Simulation summary

Crystal, Space group, System, Functional, Remark, Result
orthorhombic Ga3PSb2(100) surface, Imm2, 8.3-Å-thick slab, r²SCAN, -, electron affinity 3.93 eV
orthorhombic manganese selenite (MnSeO3), Pnma, "(100) surface, 12.0-Å-thick slab", GGA-PBEsol, not the ground state, surface energy 0.48 J/m2
tetragonal barium tetrafluorostannate (BaSnF4), P4/nmm, "Ga-for-Sn substitution, substituted fraction x = 1/4", vdW-DF, -, theoretical widest gap near the Fermi level 1.626 eV; theoretical gap between filled and empty levels 0.825 eV
cubic Laves phase Cr2Nb, -, "Mo-for-Cr substitution, substituted fraction x = 1/16", GGA-PBEsol, -, substitution energy 0.36 eV
hexagonal Zr5HfN6, P-6m2, "neutral Zr vacancy (site 1 of 3), 36-atom supercell, elemental reference states", PET-OMat-S (machine-learned potential), -, formation energy 3.91 eV
Ni6CdHg2Pb3, P-6m2, -, PET-OMat-S (machine-learned potential), -, volume 18.3 Å³/atom
Bi2Se2Te, -, "neutral Te vacancy in a sheet, 35 atoms per supercell", GGA-PBEsol, -, electron affinity 4.80 eV
hexagonal MoTaN2, P-6m2, -, revPBE, -, density of states within about 0.4 eV of the Fermi level 0.429 states/eV per atom
1T-Sc2CCl2, P-3m1, "sheet, 2 layers", r²SCAN, -, electron affinity 4.98 eV
hexagonal MoNbSe4, P-6m2, "neutral antisite Mo on the Nb sublattice, 24 atoms per supercell", PBE+D3(BJ), doubtful, density of states within about 0.4 eV of the Fermi level 0.318 states/eV per atom
orthorhombic SnNi3(100) surface, Pmmn, 8.6-Å-thick slab, GGA-PBE, -, surface energy 1.37 J/m2
monoclinic KSbSe2(001) surface, P2/c, 6.3-Å-thick slab, r²SCAN, -, ionization potential 5.06 eV